PET-OMAD-S (machine-learned potential) predicts that WGe2 (tungsten germanide) (P6222) has a bulk elastic modulus of 188 GPa. HSE06 hybrid DFT gives AtBaNaO6Sr (F-43m) an electron effective mass m* of 0.46 m_e. MACE-MPA-0 (machine-learned potential) predicts that Ca2Au4GaGe3 (calcium gold gallium germanide) (P-4m2) has an elastic constant C44 of 18.40 GPa, a ν_VRH of 0.393, a v_L (polycrystal) of 3.184 km s⁻¹, a transverse wave speed c_T in a polycrystalline solid of 1.338 km s⁻¹ and a θ_D^el of 162.6 K. DFT (PBEsol) gives ZrTiSi2 (zirconium titanium silicide) (Pmm2) (at 3 GPa) an average DOS within approximately ±0.4 eV of the Fermi level of 0.553 states/eV per atom. r2SCAN+rVV10 gives NbMoTi6 (P4/mmm) a volume of 16.8 A^3/atom. GLLB-SC predicts that cubic double perovskite Ba2NbO6Y (+1% uniaxial strain along [111]) (remark: doubtful) has an orientationally averaged effective hole mass (harmonic average) of 1.902 m_e. DFT (PBEsol) predicts that C3HfNTa4 (Cm) has an average DOS within approximately ±0.2 eV of the Fermi level of 0.426 states/eV per atom. r2SCAN meta-GGA predicts that Y5Nb2O12 (C2/m) (-2% biaxial strain in the (001) plane) has a length of lattice vector a of 12.10 Å, a unit-cell edge length b of 5.745 Å, a c of 7.485 Å, a volumetric mass density of 5.488 g/cm3, a mean NN distance of 2.113 Å and a min. Y–1NN distance of 2.257 Å. r2SCAN+D3(BJ) predicts that Hf2SSe3 (P3m1) (-2% biaxial strain in the (0001) plane) has an energy relative to the unstrained structure of 10.29 meV per atom and an average in-plane stress (σ_xx + σ_yy)/2 (tensile > 0) of -3.408 GPa. BEEF-vdW predicts that Ge3SeTe2 (Pmmn) (+1.2% uniaxial strain along [100]) has an energy relative to the unstrained structure of 0.751 meV per atom and a uniaxial stress (+ tensile, − compressive) of 0.770 GPa. DFT (PBEsol) gives intermetallic Co3NiAl2 (Cm) (-0.8% biaxial strain in the (100) plane) a volume of 11.2 A^3/atom. TM predicts that C4H16Cl4FeN2 (P21/c) (at 2 GPa) has a net magnetization of 0.15 Bohr magnetons per atom.